First-principles data

Compound & Space group & Method & Remark & ΔHf [eV/atom] \\
\hline
Au2ZnGeS4 & No. 121 & HSE06 & - & -0.29 \\
TiRh2Ni & No. 123 & GAM & - & -0.50 \\
Hf2PdN & P63/mmc & mBEEF & - & -1.19 \\
Ca2PdSn3 & No. 8 & vdW-DF3-opt1 & doubtful: it includes the strain energy of another functional's geometry & -0.67 \\
Ag2Ga3Al3 & R32 & r2SCAN+SOC & - & 0.12 \\
In2Al5As4P3 & No. 160 & SCAN+rVV10 & doubtful: it includes the strain energy of another functional's geometry & -0.52 \\
ScYO3 & No. 148 & SCAN & doubtful: it includes the strain energy of another functional's geometry & -3.90 \\
InGaAl3P5 & No. 160 & AM05 & doubtful: it includes the strain energy of another functional's geometry & -0.42 \\
CsGaTe2 & No. 84 & HSE06 & doubtful: it includes the strain energy of another functional's geometry & -0.82 \\
NbTiC2 & No. 59 & HSE06 & - & -0.89 \\
MgCu2SnTe4 & No. 121 & r2SCAN & - & -0.38 \\
NbWRuC & P-6m2 & r2SCAN & - & -0.19 \\
Mg2Zn4Se5Te & No. 156 & HSE06 & - & -0.99 \\
ScPdGa5 & No. 123 & PBEsol & - & -0.52 \\
Cu2GaBSe4 & No. 82 & r2SCAN & - & -0.37 \\
LaPt2Ga & No. 166 & r2SCAN & - & -1.08 \\